[DFT (LDA)] Lu2La2Te2SeS (P2/m) (remark: doubtful: it includes the strain energy of another functional's geometry): energy relative to the composition-weighted average of La4Te2SeS and Lu4Te2SeS in their P2/m forms = 73.62 meV/atom